DFT results

| compound | symmetry | system | functional | remark | result |
|---|---|---|---|---|---|
| gaseous Ti(NEt2)⁻ | - | triplet, anion of: (diethylamido)titanium | r²SCAN-D4//ωB97X-D3(BJ) | the singlet is spin-contaminated, so the true gap is probably about twice this | ΔE_elec(singlet − triplet) 0.45 eV |
| reaction Co(CH2CHCH2)(CO)3(g) + 6 SiH2Cl2(g) → CoSi2(s) + 4 SiHCl3(g) + CH3CHCH2(g) + 3 CO(g) + 7/2 H2(g) | - | - | optB88-vdW//rev-vdW-DF2 | this method missed its lab check, putting depositions too far uphill | ZPE-uncorrected reaction energy (electronic energies only) 0.38 eV; ΔG_rxn (200 °C, each gas at 1 bar) -2.33 eV; ΔG_rxn (300 °C, each gas at 1 bar) -2.84 eV; ΔG_rxn (400 °C, each gas at 1 bar) -3.36 eV |
| gaseous Sc(OMe) | - | name: methoxoscandium | ωB97M-V//ωB97X-D3(BJ) | - | S–T gap E_triplet − E_singlet (without ZPVE) 0.39 eV |
| AlCl₂(a) → AlCl(a) + Cl(a) on the Cu(111) facet | - | - | optB88-vdW//rev-vdW-DF2 | the same calculation in rev-vdW-DF2 missed its lab check | activation energy from the adsorbed reactant 0.34 eV |
| Ir(CH₂CHCH₂)(CO)₃ on Ir(211) with 5.5 preadsorbed H atoms per nm² | - | periodic surface cell of 1.82 square nanometres | rev-vdW-DF2 | an adsorbed state may be short-lived; only a state on top of the layer, and a chemisorbed one may have been missed; it may split as it lands | maximum Ir–C bond distance in the adsorbate 2.24 Å; adsorbate C–C bond length 1.43 Å; maximum C–O bond distance in the adsorbate 1.16 Å |
| amorphous InGaZnO_x (In/Ga/Zn molar ratio 10/1/1) | - | O atom (bonded to 3 In at 2.08 to 2.16 Å), non-defective cell, melt-quench realization 2 | HSE06 on r²SCAN geometries | such values missed their lab check; a learned potential made the glass | C_Q(¹⁷O) 5.45 MHz |
| α-quartz SiO2(0001) with 9.7 F per nm² | - | surface O atom (bonded to 2 Si; 1.8 Å below the surface's top heavy atom; one of 7 alike) | r²SCAN on r²SCAN+rVV10 geometries | - | Q_Bader of O (ground state) -1.61 e; Bader charge of O with the core hole (hole charge included) -0.88 e |
| two-atom system of uncharged Mg and Fe in free space | - | lowest electronic state found, relative to the separated-atom limit | scalar-relativistic MP2 | not checked against measurements | pair potential V(r) at r = 1.8 Å 2.204 eV; pair potential V(r) at r = 2 Å 0.788 eV; pair potential V(r) at r = 2.2 Å 0.094 eV; pair potential V(r) at r = 2.4 Å -0.207 eV |
| InGaZnO₄ (amorphous, low density, 5.24 g/cm³) | - | In atom (with a share of the trapped electrons; neighbours O at 2.06, 2.10, 2.24 and 2.60 Å; nearest metal In at 2.78 Å; 4.71 Å from the defect) at interstitial H (charge -1; as a hydroxyl; nearest metals Zn at 2.3 Å, Zn at 2.6 Å, In at 2.9 Å, In at 3.0 Å and In at 3.3 Å) | LAK ΔSCF on r²SCAN geometries | not checked against measurements; a learned potential made the glass; metals trap two of the electrons, and in HSE06 such forms are almost never as stable as charge +1; without the cell's charged background, about 0.2 eV higher per unit of positive charge | In 3d XPS binding energy shift vs. the mean over In atoms in the defect-free film 0.32 eV |
| gaseous S(OH)2 | - | name: dihydroxosulfur | ωB97M-V//ωB97X-D3(BJ) | the ion is at best metastable | weight of S-centered 3p orbitals in the relaxed anion's excess-electron orbital 61 %; weight of O-centered 2p orbitals in the relaxed anion's excess-electron orbital 34 %; r_rms of the extra electron's orbital in the relaxed anion 1.6 Å |
| TiSi | Pnma | O trapped at a vacancy of Ti, O next to 1 Si and 2 Ti, including the vacancy's formation, O taken from H2O with release of H2, removed Ti referred to the pure element | r²SCAN | not checked against measurements | solution energy without ZPE correction 3.59 eV; E_sol (with ZPE) 3.36 eV |
| Cl-covered Si(001)-2×1, strained by +3.0% in its plane | - | reaction Sn (second layer) + Si (top layer) → Sn (top layer) + Si (second layer) (direct exchange between the top two layers; the two bonded atoms swap places directly, with no adatom or vacancy to help), 2.51 nm² cell | RPBE//r²SCAN+rVV10 | not checked against measurements | activation barrier 3.07 eV; energy barrier of the reverse step 3.05 eV |
| the gas-phase oxidative addition WCp2 + SiH2Cl2 → WH(SiHCl2)Cp2 | - | - | transition-state theory with Eckart tunneling on PW6B95-D3(BJ)//ωB97X-D3(BJ) | the same calculation in ωB97M-V missed its lab check on rates; part of the path wasn't followed, so the barrier may be higher; needs a change of spin, so may be far slower; overstated, as the saddle lies below the reactants; may be far slower at low pressure; strong spin-orbit coupling is left out | log10 of the high-pressure-limit rate constant (cm³ molecule⁻¹ s⁻¹) for the triplet pathway at 100 °C -13.9; log10 of the high-pressure-limit rate constant (cm³ molecule⁻¹ s⁻¹) for the triplet pathway at 200 °C -14.2; log10 of the high-pressure-limit rate constant (cm³ molecule⁻¹ s⁻¹) for the triplet pathway at 300 °C -14.4; log10 of the high-pressure-limit rate constant (cm³ molecule⁻¹ s⁻¹) for the triplet pathway at 400 °C -14.5 |
| 4H-SiC | - | oxygen–carbon defect pair (OC–CSi), polytype 4H, total charge Q = 0, local symmetry Cs | RPBE at r²SCAN's lattice | - | mean C–C distance (defect C to 3 neighbours) 1.587 Å; average O–Si bond length over 3 bonds to the defect O 1.849 Å |
| gas-phase dissociative ionization e⁻ + SiH2Et2 → SiH2Et + C2H5⁺ + 2 e⁻ | - | - | CCSD(T)//ωB97X-D3(BJ) | not checked against measurements | reaction threshold energy from thermochemistry at 0 K 11.73 eV |
| vacancy-compensated B-doped HfO₂ in the antipolar Pbca structure, 6.25% B on cation sites, 1.56% V_O on O sites | - | zero external stress, random alloy modelled by one Hf₃₀B₂O₆₃ SQS | r²SCAN+rVV10 | not checked against measurements | shortest pseudocubic lattice parameter 5.024 Å; intermediate edge length of the pseudocubic cell 5.029 Å; longest edge of the pseudocubic cell 5.202 Å |
| the reaction Ni(PF3)4* → Ni(PF3)3* + PF3* on Al/Ni-terminated NiAl(110) precovered with 12.2 Al per nm² | - | 1.64 nm² cell | harmonic transition-state theory on RPBE//rev-vdW-DF2 | may be too fast, as any rise to the separated fragments isn't counted; the reactant is unbound in this method, so this means little | log10(k1/s⁻¹), forward step, T = 200 °C -4.0; log10(k1/s⁻¹), forward step, T = 300 °C -1.0; log10(k1/s⁻¹), forward step, T = 400 °C 1.0 |
| vacancy-compensated antipolar Pbca-ZrO₂ (12.5 cation% Gd, 6.25 cation% Si, 3.12% of O sites vacant) | - | zero external stress, random alloy modelled by one Zr₂₆Gd₄Si₂O₆₂ SQS | r²SCAN+rVV10 | - | Bader charge of Gd (average) 2.22 e; Bader charge of Zr (average) 2.68 e; Bader charge of Si (average) 3.30 e; Bader charge of O (average) -1.37 e |
| an adlayer of Me-amd on Ni-terminated δ-Ni2Si(100) (axes b < a < c) | - | 1.05 nm² cell, Me-amd: N,N'-dimethylacetamidinate | rev-vdW-DF2 | - | φ (coverage 3.8 nm⁻²) 2.44 eV; average Bader charge per adsorbate at a coverage of 3.8 nm⁻² -0.72 e |
| clean Ru(0001) surface | - | reaction Ru(tmm)(CO)3 → C7H5O3Ru* + H* (by C-H scission; Ru(tmm)(CO)3 = tricarbonyl(trimethylenemethane)ruthenium) at a full inhibitor layer of hexanethiol (bound by HexSH → C6H13S* + ½ H2; 5.7 per nm²), less one molecule per cell,, 1.57 nm² supercell, gas pressure 10 Pa | transition-state theory on rev-vdW-DF2//r²SCAN+rVV10 | not checked against measurements; assumes that the H is carried off; with estimated vibrations | log10 of the site-normalized net reaction rate in s⁻¹ at 150 °C, with competing channels neglected -13.0; log10 of the site-normalized net reaction rate in s⁻¹ at 250 °C, with competing channels neglected -10.7; log10 of the site-normalized net reaction rate in s⁻¹ at 350 °C, with competing channels neglected -9.2 |
| the aqueous half-reaction [Cu(C2H4NO2)(H2O)4]⁺ + e⁻ ⇌ [Cu(C2H4NO2)(H2O)] + 3 H2O | - | ligand, in any protonation state: glycinate | r²SCAN-D4/SMD//B3LYP-D4 with 12 explicit outer waters | the method's mean absolute error on like measurements is 0.30 V | standard electrode potential relative to the standard hydrogen electrode (SHE) -0.20 V |
| surface reaction Nb(CH₃)₃Cl₂(ads) + SiH₃(ads) → Nb(CH₃)₃Cl(ads) + SiH₃Cl(ads) on Si-terminated NbSi₂(101̄2) | - | - | RPBE//rev-vdW-DF2 | this method puts whole depositions too far uphill | ΔE of reaction with adsorbates at infinite separation -0.40 eV |
| RuAl | Pm-3m | C trapped at a vacancy of Ru, C next to 2 Al and 3 Ru | r²SCAN | - | q_Bader(C) -1.46 e; volume of the C atom's Bader basin 11.1 Å^3 |
| an O vacancy with added F near the interface of amorphous SiO2 on amorphous InGaZnO4 (model 2) | - | 5.7 Å into the amorphous SiO2 from interface 1 | HSE | one site in one model | net spin moment, q = +1 0.00 Bohr magnetons; nearest-neighbour distance of the F atom (F–Si), q = +1 1.737 Å; IAO charge of the F atom, charge state +1 -0.45 e |